Simulation summary

Calculations on CoIr₃ (Imm2) with r²SCAN yield a sizes of spin moments (with spin-orbit coupling, Co) of 2.22 μB, a sizes of spin moments (with spin-orbit coupling, Ir) of 0.33 μB and a net spin moment (with spin-orbit coupling) of 3.06 μB per formula unit.